Calculated properties

Task: estimate the DFT (r2SCAN) result for antifluorite Ca$_{2}$Ge (+1.5% (001) biaxial strain).
Answer: strain energy 3.795 meV per atom and average in-plane stress (σ$_{xx}$ + σ$_{yy}$)/2 (tensile > 0) 1.397 GPa

Task: estimate the DFT (r2SCAN) result for Rh$_{4}$TiHf$_{3}$As$_{4}$ in P$\bar{4}$3m.
Answer: lowest zone-center optical phonon frequency (negative if imaginary) 113.7 cm-1

Task: estimate the DFT (PBEsol) result for Zn$_{6}$CuPd$_{2}$ in P$\bar{6}$2m.
Answer: intrinsic resistivity at 300 K 7.5 micro-ohm cm

Q: What does DFT (PBEsol) give for ZrHfGe$_{2}$ in R$\bar{3}$m?
A: The E$_{form}$ is -0.73 eV/atom.